Computed values

When Zn substituting for Pd (site 2 of 2) in Ti3Pd4Ag (Pmma) (1 in 16) is calculated with r2SCAN meta-GGA, the substitution energy E_sub is 0.65 eV.

We ran r2SCAN meta-GGA on a neutral Fe antisite on the Ni site in NiCoFe2 (No. 8) (simulation box of 36 atoms) and found that its DOS within ~0.4 eV of E_F is 0.841 states/eV per atom, its spin polarization near the Fermi level is -67.00 % and its largest on-site spin moment is 3.037 Bohr magnetons.

We ran r2SCAN+rVV10 on RhInBr6 (No. 5) (remark: doubtful) and found that its harmonic average of the effective mass of holes over crystal directions is 2.083 m_e.

When a neutral Ca antisite on the Pt site in Pt4CaP2 (No. 136) (28-atom supercell, elemental reference states) is calculated with DFT (PBEsol), the E_form is -0.37 eV.

We ran r2SCAN meta-GGA on the (100) face of BaRbBr3 (No. 59) (12.2 Å thick) and found that its E_vac − E_VBM is 5.71 eV.

We ran DFT (PBEsol) on Mn at the Ti position (14-fold site) in Ni3Ti5 (No. 123) (1/20 substitution) and found that its substitution energy E_sub is 0.45 eV.

We ran DFT (PBEsol) on the (010) surface of SrNi2ZnF8 (Cmmm) (10.5 Å film) and found that its surface energy σ is 0.37 J/m^2.

We ran TM on a neutral V vacancy (site 2 of 3) in V6WMo (P4/mmm) (32-atom cell, from the pure elements) (remark: doubtful: it includes the strain energy of another functional's geometry) and found that its E_form is 3.32 eV.